Calculated properties

GGA-PBE predicts that BeGeBi₂ [R3m, no. 160] has an enthalpy of formation of 0.27 eV/atom.